[r2SCAN meta-GGA] tetragonal Ga2Mn2La (I4/mmm) (remark: not the ground state): mass per unit volume = 6.258 g cm⁻³, ⟨d_NN⟩ = 2.744 angstrom, unit-cell parameter a = 4.311 angstrom, unit-cell edge length c = 11.09 angstrom, Mn-site bond length averaged over the 4 nearest neighbours = 2.600 angstrom
[r2SCAN meta-GGA] NbMoPt6Zn4 (I4/mmm): mass per unit volume = 15.29 g cm⁻³, ⟨d_NN⟩ = 2.696 angstrom, unit-cell parameter a = 3.987 angstrom, unit-cell edge length c = 22.14 angstrom, average distance from Mo to its 12 nearest neighbors = 2.797 angstrom, average distance from Nb to its 12 nearest neighbors = 2.797 angstrom